Relaxed structures from a DFT study of these cases:
- a 2-atom Au cluster on bare RuAl(110)
- a single Au adatom on bare RuAl(110)
- a 3-atom Au cluster on bare RuAl(110)
- a 4-atom Au cluster on bare RuAl(110)
- a 5-atom Au cluster on bare RuAl(110)
- a 6-atom Au cluster on bare RuAl(110)

They can include metastable forms and reference structures, such as a clean host or a free molecule. Learned potentials proposed many of the starting structures, and made any amorphous part.

A slab (Al32Au6Ru32), relaxed in RPBE with the first 32 atoms held:
70
Lattice="11.9071 0 0 -5.9535 8.4196 0 0 0 24.8" pbc="T T F"
Al 1.488 0 2
Al 4.465 0 2
Al 7.442 0 2
Al 10.419 0 2
Ru 0 2.105 2
Ru 2.977 2.105 2
Ru 5.954 2.105 2
Ru 8.93 2.105 2
Al -1.488 4.21 2
Al 1.488 4.21 2
Al 4.465 4.21 2
Al 7.442 4.21 2
Ru -2.977 6.315 2
Ru 0 6.315 2
Ru 2.977 6.315 2
Ru 5.954 6.315 2
Ru 0 0 4.105
Ru 2.977 0 4.105
Ru 5.954 0 4.105
Ru 8.93 0 4.105
Al -1.488 2.105 4.105
Al 1.488 2.105 4.105
Al 4.465 2.105 4.105
Al 7.442 2.105 4.105
Ru -2.977 4.21 4.105
Ru 0 4.21 4.105
Ru 2.977 4.21 4.105
Ru 5.954 4.21 4.105
Al -4.465 6.315 4.105
Al -1.488 6.315 4.105
Al 1.488 6.315 4.105
Al 4.465 6.315 4.105
Al 4.469 0.011 6.231
Al 7.442 0.012 6.215
Al 10.397 0.004 6.236
Al -1.484 4.199 6.231
Al 1.488 4.199 6.215
Al 4.444 4.206 6.237
Ru 0.009 6.315 6.231
Ru 2.961 6.315 6.249
Ru 5.933 6.315 6.245
Ru 0.006 2.089 6.259
Ru 2.972 2.099 6.266
Ru 5.959 2.121 6.259
Ru 8.926 2.111 6.266
Al 7.459 4.219 6.257
Ru -2.948 6.315 6.252
Al -4.448 8.411 6.257
Ru 5.993 0.028 8.346
Ru 0.041 4.182 8.346
Al 7.395 6.315 8.319
Ru 8.909 0.014 8.417
Ru 11.867 0.044 8.397
Al -1.507 2.134 8.428
Al 4.446 2.077 8.428
Ru -2.933 4.232 8.437
Ru 2.954 4.196 8.417
Ru 5.914 4.166 8.397
Al -1.399 6.314 8.405
Al 1.484 6.316 8.401
Al 4.44 6.314 8.384
Ru -2.932 8.397 8.437
Al 1.519 2.078 8.47
Al 7.473 2.131 8.471
Au -2.998 6.314 10.446
Au 4.501 4.843 10.621
Au 4.5 7.783 10.621
Au 1.405 0.303 10.68
Au 7.36 3.904 10.68
Au 6.489 6.313 11.996
